[r2SCAN meta-GGA] BiCsGeI₆ (P312): shear modulus (VRH average) = 3.55 GPa, Young's modulus E in the Hill approximation = 9.45 GPa, elastic stiffness constant C11 = 18.27 GPa, elastic stiffness constant C12 = 8.84 GPa, elastic stiffness constant C13 = 7.42 GPa